Computed values

amorphous Si46N32C26H28 (SiCN:H, [H] = 21 at.%), one HF molecule
functional: transition-state theory on r2SCAN on r2SCAN+rVV10 geometries
remark: not checked against measurements; the glass is a bond-switching model; may hold only below about 10^-1 Pa; for the intact gas, which may also react with the glass; may be too low, as a cell with no path isn't counted; uncertain by an order of magnitude or more; a real film may be far more permeable; in some cells the gas reacts beyond the saddle, or one of the path's saddles is unconfirmed, so the barrier may be too low
log10 of the permeability in mol/(m s Pa) (dilute gas, 25 °C, median over 3 cells): -23.8